First-principles data

When atomic Br_ads on the (100) face of Cu in Fm-3m (unreconstructed vicinal (9 -1 1) surface, steps along [011], terrace width 11.4 Å, one Br per 7.6 Å of step length, Br at a step site, bound to 1 step-edge Cu) is calculated with PBEsol (remark: not checked against measurements; on a coarse k-mesh; may be a saddle), the energy above its best site at the step is 0.51 eV.
When adsorbed atomic O on the (111) surface of Co in Fm-3m (unreconstructed, with the B step (close-packed, with a triangular microfacet), on the vicinal (332) surface with terraces 11.3 Å wide, one O per 7.3 Å of step, with O at the step, in an hcp hollow, bonded to 1 Co of the step's edge and 2 Co of the terrace) is calculated with PBEsol (remark: not checked against measurements; on a coarse k-mesh; may be a saddle), the energy above its best site at the step is 0.31 eV.